Simulation summary

* tetragonal MnRaSbF [P4/nmm], (101) surface plane, d_slab = 8.2 Å: DFT-PBEsol (remark: not the ground state) mean distance to the nearest neighbour 2.598 Å, distance between the film's outermost nuclei 7.052 Å, shortest distance between two atoms 2.540 Å